Formula	System	Theory	Distance from the Ar atom to its nearest neighbour, S (charge 0) [Å]
2H-tungsten disulfide	interstitial Ar atom	DD-RSH-CAM	2.65